First-principles data

Crystal; Symmetry; Case; Method; Remark; Result
Rh(111) (clean surface); -; "C atom (bonded to 3 H and C; one of 2 alike) of intact adsorbed Ru(EtCp)2, adsorbed at an areal density of 1.01/nm²"; r2SCAN on r2SCAN+rVV10 geometries; partly dissociated, with a bond stretched by over 18%; "ground-state partial charge on C from Bader analysis 0.01 e; C Bader charge (core-hole state, incl. hole charge) -1.10 e; ΔN_Bader of the adsorbate (core-hole state minus ground state, overestimates charge transfer) 0.59; peak-to-peak variation of the initial-state carbon 1s shift among like atoms 0.28 eV"
hydroxylated monoclinic HfO₂(1̄11) surface (2.3 terminal OH/nm², 2.3 bridging OH/nm²); -; "C atom (in C9H24HfN3; bonded to 2 H, N and C; one of 3 alike) of the adsorbed product of the step O-H* + Hf(NEtMe)4 → O-Hf(NEtMe)3* + HNEtMe, adsorbed at an areal density of 0.76/nm²"; r2SCAN on r2SCAN+rVV10 geometries; the product may have lower forms; "ground-state partial charge on C from Bader analysis 0.34 e; C Bader charge (core-hole state, incl. hole charge) -0.74 e; ΔN_Bader of the adsorbate (core-hole state minus ground state, overestimates charge transfer) 0.15; peak-to-peak variation of the initial-state carbon 1s shift among like atoms 0.19 eV"
bare W(110); -; "C atom (in C4H10AlO; bonded to 3 H and C; one of 2 alike) of reacted AlMe2(OiPr) (split into C4H10AlO (on W) and CH3 (on W)), coverage 0.88 per nm²"; r2SCAN on r2SCAN+rVV10 geometries; other products may be lower; "ground-state partial charge on C from Bader analysis 0.01 e; C Bader charge (core-hole state, incl. hole charge) -1.11 e; ΔN_Bader of the adsorbate (core-hole state minus ground state, overestimates charge transfer) 0.46; peak-to-peak variation of the initial-state carbon 1s shift among like atoms 0.19 eV"
(2×2)-O_hcp/Ru(0001) at θ_O = 0.25; -; "C atom (in CH3Al; bonded to 3 H and Al) of reacted AlHMe2 (split into CH4Al (on O and Ru) and CH3 (on Ru)), adsorbed at an areal density of 0.99/nm²"; r2SCAN on r2SCAN+rVV10 geometries; other products may be lower; ground-state partial charge on C from Bader analysis -0.71 e
amorphous Al₂O₃ with 7.2 OH groups/nm²; -; C atom (bonded to 3 H and C) of intact adsorbed MeCHO, adsorbed at an areal density of 0.90/nm²; r2SCAN on r2SCAN+rVV10 geometries; "one small patch, and a learned potential made the glass; the surface is metastable, as it has a lower form; at best metastable, as a reacted form is lower"; ground-state partial charge on C from Bader analysis -0.05 e
bare TiN(100); -; "C atom (bonded to 2 H and 2 C; 2.9 Å above the adsorbate-free surface's top heavy atom) of intact adsorbed butanal, coverage 0.86 per nm²"; r2SCAN on r2SCAN+rVV10 geometries; -; ground-state partial charge on C from Bader analysis 0.07 e
Ir(111) surface with a 1/4 ML (2×2) oxygen overlayer in fcc hollow sites; -; C atom (bonded to O and 2 C) of intact adsorbed hexafluoroacetylacetone (enol), adsorbed at an areal density of 0.98/nm²; r2SCAN on r2SCAN+rVV10 geometries; a bond of the surface opens; "ground-state partial charge on C from Bader analysis 0.90 e; C Bader charge (core-hole state, incl. hole charge) -0.20 e; ΔN_Bader of the adsorbate (core-hole state minus ground state, overestimates charge transfer) 1.00"
clean amorphous InGaZnO₄ surface; -; C atom (bonded to 2 C and N) of intact adsorbed aniline, adsorbed at an areal density of 0.86/nm²; r2SCAN on r2SCAN+rVV10 geometries; one small patch, and a learned potential made the glass; "ground-state partial charge on C from Bader analysis 0.14 e; C Bader charge (core-hole state, incl. hole charge) -0.88 e; ΔN_Bader of the adsorbate (core-hole state minus ground state, overestimates charge transfer) 0.15"
bare Mo(110); -; C atom (bonded to H, 2 C and Co, and to Mo of the surface) of intact adsorbed CoCp2, coverage 0.89 per nm²; r2SCAN on r2SCAN+rVV10 geometries; partly dissociated, with a bond stretched by over 18%; "ground-state partial charge on C from Bader analysis -0.33 e; C Bader charge (core-hole state, incl. hole charge) -1.25 e; ΔN_Bader of the adsorbate (core-hole state minus ground state, overestimates charge transfer) 0.83"
dried amorphous SiO2, with strained, exposed Si and 1.4 free OH per nm²; -; "C atom (in C6H10; bonded to 2 C, and to Si of the surface) of reacted 3-hexyne (inserted into a surface Si-O bond), coverage 0.69 per nm²"; r2SCAN on r2SCAN+rVV10 geometries; "one small patch, and a learned potential made the glass; the surface is metastable, as it has a lower form; other products may be lower"; "ground-state partial charge on C from Bader analysis -0.63 e; C Bader charge (core-hole state, incl. hole charge) -1.47 e; ΔN_Bader of the adsorbate (core-hole state minus ground state, overestimates charge transfer) 0.31"
clean (010)-oriented NiSi surface (Pnma convention, b shorter than a and c); -; C atom (bonded to 3 C) of intact adsorbed Pt(MeCp)Me3, adsorbed at an areal density of 0.89/nm²; r2SCAN on r2SCAN+rVV10 geometries; "the thin slab distorts; the surface is metastable, as it has a lower form; partly dissociated, with a bond stretched by over 18%; at best metastable, as a reacted form is lower"; "ground-state partial charge on C from Bader analysis -0.12 e; C Bader charge (core-hole state, incl. hole charge) -1.24 e; ΔN_Bader of the adsorbate (core-hole state minus ground state, overestimates charge transfer) 0.65"
pristine p(2×2)-reconstructed Si(100) with buckled dimers; -; C atom (bonded to 3 H and C) of intact adsorbed HNEtMe, adsorbed at an areal density of 0.85/nm²; r2SCAN on r2SCAN+rVV10 geometries; -; "ground-state partial charge on C from Bader analysis -0.02 e; C Bader charge (core-hole state, incl. hole charge) -1.12 e; ΔN_Bader of the adsorbate (core-hole state minus ground state, overestimates charge transfer) 0.16"
β-N₄Si₃; -; B_Si–C_N pair, charge +2, on the N site with 3 Si at 1.73 Å, atom: C with 1 N at 1.35 Å and 2 Si at 1.91 to 1.93 Å, part of the defect; r2SCAN; -; ground-state q_Bader(C) -0.54 e
gaseous bis(1-dimethylamino-2-methyl-2-propoxo)germanium (Ge(dmamp)2); -; "C atom (bonded to O and 3 C; C-O 1.41 Å, C-C 1.53 to 1.56 Å), single molecule in vacuum"; r2SCAN on r2SCAN+rVV10 geometries; -; "ground-state partial charge on C from Bader analysis 0.62 e; C Bader charge (core-hole state, incl. hole charge) -0.48 e"
gaseous triethoxyborane (B(OEt)3); -; "C atom (bonded to 2 H, O and C; one of 3 alike), single molecule in vacuum"; r2SCAN on r2SCAN+rVV10 geometries; -; "ground-state partial charge on C from Bader analysis 0.50 e; C Bader charge (core-hole state, incl. hole charge) -0.57 e"
gaseous (2,4-dimethylpentadienyl)(ethylcyclopentadienyl)ruthenium (Ru(EtCp)(dmpd)); -; "C atom (bonded to 2 H, C and Ru; one of 2 alike), isolated molecule"; r2SCAN on r2SCAN+rVV10 geometries; -; "ground-state partial charge on C from Bader analysis -0.09 e; C Bader charge (core-hole state, incl. hole charge) -1.17 e"
tungstenite (S₂W); P6₃/mmc; C_S–V_W pair, 2H polytype, at the measured lattice, charge -2, atom: C with 2 S at 1.79 Å and 2 W at 2.13 to 2.25 Å, part of the defect; r2SCAN; -; ground-state q_Bader(C) -0.66 e
Nb; Im3̄m; Cᵢ center, most stable position, C coordination: 6 Nb; r2SCAN; -; "Bader charge on C -1.82 e; volume of the C atom's Bader basin 10.7 Å^3"
excess carbon atom in a-Ta₃₆Si₁₄N₅₀; -; in one cell, at the most stable site, with nearby atoms Si 1.78, Si 1.81, Ta 2.12, Ta 2.12 Å away; r2SCAN; a learned potential made the glass; "C Bader charge -2.33 e; approximate partial volume of C 4.6 Å^3; largest shift in a host atom's position (one silicon atom) 0.36 Å"
gaseous isopropoxodimethylaluminium dimer ([AlMe2(OiPr)]2); -; "C atom (bonded to 3 H and C; one of 4 alike), single molecule in vacuum"; r2SCAN on r2SCAN+rVV10 geometries; -; "ground-state partial charge on C from Bader analysis 0.04 e; C Bader charge (core-hole state, incl. hole charge) -1.11 e"
diamond(100)-(2×1), with one H on each dimer atom; -; "surface C atom (bonded to 4 C; 0.8 Å below the surface's top heavy atom; one of 16 alike)"; r2SCAN on r2SCAN+rVV10 geometries; -; "ground-state partial charge on C from Bader analysis 0.04 e; C Bader charge (core-hole state, incl. hole charge) -0.98 e; peak-to-peak variation of the initial-state carbon 1s shift among like atoms 0.07 eV"
4H-CSi; P6₃mc; Ruᵢ center, 4H polytype, charge -2, atom: C with 4 Si at 1.74 to 2.02 Å and 1 Ru at 2.09 Å, 2.1 Å from the defect; r2SCAN; -; "ground-state q_Bader(C) -2.52 e; defect-induced change in the Bader charge on carbon 0.21 e"
gaseous bis(1-dimethylamino-2-methyl-2-propoxo)nickel (Ni(dmamp)2); -; "C atom (bonded to 3 H and C; one of 4 alike), single molecule in vacuum"; r2SCAN on r2SCAN+rVV10 geometries; -; "ground-state partial charge on C from Bader analysis 0.02 e; C Bader charge (core-hole state, incl. hole charge) -1.09 e"
pristine wurtzite ZnO(101̄0); -; "C atom (in C9H24HfN3; bonded to 3 H and N; one of 3 alike) of the adsorbed product of the step Hf(NEtMe)4 → Hf(NEtMe)3* + NEtMe*, adsorbed at an areal density of 0.75/nm²"; r2SCAN on r2SCAN+rVV10 geometries; the product may have lower forms; "ground-state partial charge on C from Bader analysis 0.32 e; C Bader charge (core-hole state, incl. hole charge) -0.81 e; ΔN_Bader of the adsorbate (core-hole state minus ground state, overestimates charge transfer) 0.17; peak-to-peak variation of the initial-state carbon 1s shift among like atoms 0.16 eV"